* [As(C4H3O6)(OH)3]⁻(aq), octahedral, singlet, ligand bound by 2 alcohol O and 1 carboxyl O, protonated at carboxyl O; ligand, in any protonation state: L-tartrate: B3LYP-D4/C-PCM with 12 explicit outer waters mean bond length from As to the ligand's alcohol O 1.891 Å, mean length of the As–O bonds to the ligand's carboxyl donors 1.991 Å, As–O(H) bond length (avg.) 1.803 Å, number of hydrogen bonds donated to outer-sphere water molecules 3, number of solute–outer water hydrogen bonds with the solute as acceptor 7